Computed values

Task: estimate the DFT (PBEsol) result for tetragonal Ta2MoGa2 (space group P4/mbm, no. 127) (remark: without LO-TO splitting).
Answer: highest-frequency Γ mode without LO–TO splitting 317 1/cm

Q: What does HSE06 hybrid DFT give for triclinic W2Sn2Te3S5 (space group P1, no. 1) (remark: doubtful: the cells may differ in a second way, such as a distortion that only some of them made, so their differences needn't come from the stated change)?
A: The average DOS within approximately ±0.4 eV of the Fermi level is 0.320 states/eV per atom.